MoRe₂B (space group Cmcm); phonons alone in PBEsol, at 300 K; electron mean free path at room temperature: 4.7 nm
Ti₈C₃N₄ (space group P4₃32); phonons alone in PBEsol, at 300 K; electron mean free path at room temperature: 4.8 nm